DFT results

Formula	Symmetry	System	Functional	Remark	Result	experimental value
BiTlLiCs	R3m, #160	(11-20)-oriented surface, 4.9-Å-thick slab	HSE12	-	computed Eg^dir 1.585 eV	-
In₂La₆O	Fm-3m, #225	neutral La_In, 36-atom cell, chemical potentials of the pure elements	DFT (LDA)	doubtful: it includes the strain energy of another functional's geometry	formation energy 1.85 eV	-
La2Pt8P	Cm	neutral Pt vacancy (site 5 of 5), 33-atom cell, from the pure elements	r2SCAN+SOC	doubtful: it includes the strain energy of another functional's geometry	formation energy 2.00 eV	-
TlHF₂	-	(100)-cut slab, about 9 Å thick, orientation given in the ordered crystal's axes, with chlorine in place of the outermost fluorine	DFT (r2SCAN)	-	electron affinity 4.38 eV	-
Al₂In₂ScN₅	Imm2, #44	B_Al, 1 in every 10 substituted	hybrid DFT (HSE06)	doubtful: the cell isn't fully relaxed	computed maximum bandgap in the neighbourhood of the Fermi energy 2.728 eV; computed HOMO-LUMO energy gap ΔEHL 2.728 eV	-
Pt₂YMg₄	P4₂/mnm, #136	neutral Mg_Y, 28 atoms/cell	mBEEF	-	average DOS within approximately ±0.4 eV of the Fermi level 0.451 states/eV per atom	-
AlMn	Pm-3m, #221	-	hybrid DFT (HSE06)	-	total spin magnetic moment of the cell 53.05 Bohr magnetons; largest on-site spin moment 3.467 Bohr magnetons	AlMn (τ, P4/mmm): ordered moment 1.94 μB (for Mn)
Cu₉NiLi₂	P-3m1, #164	-	DFT-PBEsol	-	average DOS within approximately ±0.4 eV of the Fermi level 0.367 states/eV per atom; G_VRH 44.67 GPa; E_Hill 120.5 GPa; mixing energy relative to LiCu₃ and NiCu₃ in the Pm-3m structure -12.27 meV per atom; Poisson's ratio (Voigt–Reuss–Hill average) 0.349; speed of sound (longitudinal, polycrystalline) 4.922 km/s	-
Ag	-	Pt_Ag, 3.7% Pt substitution	DFT-PBEsol	doubtful	average DOS within approximately ±0.4 eV of the Fermi level 0.335 states/eV per atom	-
Rh₄Ir	-	(110)-cut slab, ~8 Å thick ({210} of the parent cubic lattice)	HSE12s	-	work function φ 4.64 eV	-
cubic double perovskite TaAlSr₂O₆	-	Ca_Sr, 1 in every 8 substituted	r2SCAN+D3(BJ)-ATM	-	substitution energy 0.34 eV	-
Pd₄Mg₃Sb	R-3m, #166	As_Sb, 1 in every 4 substituted	hybrid DFT (HSE06)	-	substitution energy 0.57 eV	-
Hf2N	Pnnm	neutral N vacancy, 24-atom cell, N-rich	DFT-PBEsol	-	formation energy 4.12 eV	-
triclinic CaGe₂O₅	-	-	DSH	-	computed maximum bandgap in the neighbourhood of the Fermi energy 6.291 eV; computed HOMO-LUMO energy gap ΔEHL 6.291 eV	-
Ca4PbTe5	I4/mmm	(100) surface, 6.7 Å film	PET-MAD-S 1.6 (machine-learned potential)	-	surface energy γ 0.70 J m⁻²	-
W₄VSi₃	I4/mcm, #140	(101)-oriented surface, 4.3-Å-thick slab	DFT-PBEsol	-	surface energy γ 2.50 J m⁻²	-
Ag₂Au₂Sr	I4/mmm, #139	In_Ag, 1 in every 10 substituted	MACE-MPA-0 (machine-learned potential)	-	substitution energy -0.48 eV	-
Ga₆NiLa₂	Fm-3m, #225	(311)-oriented surface, 10.6-Å-thick slab	DFT (r2SCAN)	doubtful: the cell, or its vacuum, may be too small for this result	surface energy γ 0.95 J m⁻²	-
Ga₄Ba	I4/mmm, #139	(100)-oriented surface, 13.6-Å-thick slab	r2SCAN+SOC	doubtful	average DOS within approximately ±0.2 eV of the Fermi level 0.423 states/eV per atom	-
Y2CBr2	R-3m	sheet, 2 layers	HSEsol+SOC	-	electron affinity 4.66 eV	-
BiScSr₂O₆	R-3, #148	-	MACE-MPA-0 (machine-learned potential)	-	heat of formation -2.58 eV atom⁻¹	-
Li₂HCl	R-3m, #166	(11-20)-oriented surface, 8.3-Å-thick slab	DFT (r2SCAN)	-	electron affinity 1.33 eV	-
Sn₂Zr₄CN	P-3m1, #164	(11-20)-oriented surface, 5.0-Å-thick slab	DFT (r2SCAN)	-	surface energy γ 1.73 J m⁻²	-
Pd₂MgAs	Pnma, #62	neutral Va_Mg, 32-atom cell, chemical potentials of the pure elements	DFT (r2SCAN)	-	formation energy 2.07 eV	-